First-principles data

crystal & space group & case & observed & theory & remark & result \\
\hline
ZrMo$_3$C$_4$ & I4/mmm, no. 139 & - & - & HSE06 & - & enthalpy of formation -0.1 eV per atom \\
BaYF$_5$ & P4/mmm, no. 123 & - & - & r2SCAN & - & static k value 12 \\
ScCu$_4$In & F-43m, no. 216 & +0.8% uniaxial deformation along [001] & - & PBEsol & without LO-TO splitting & highest phonon wavenumber at q = 0 (without LO–TO splitting) 313 cm^-1 \\
Ta10MoW & P-1 & - & - & PET-OMat-S (machine-learned potential) & - & atomic volume 18 A^3/atom \\
iron disilicide & P4$_2$/mnm, no. 136 & - & FeSi2 (β, Cmce): smallest direct gap 0.89 eV (85 K, optical measurements) & LAK & - & calculated direct gap E$_g$,dir 1.550 eV \\
ZrFeRhGa & F-43m, no. 216 & - & - & LDA & without LO-TO splitting & highest phonon wavenumber at q = 0 (without LO–TO splitting) 231 cm^-1 \\
CdSn$_4$Te$_5$ & I4/mmm, no. 139 & - & - & r2SCAN & - & calculated E$_g$ 0.0 eV \\
HfNbSn$_2$S$_4$Se$_4$ & P-1, no. 2 & - & - & rVV10 & - & atomic volume 25 A^3/atom \\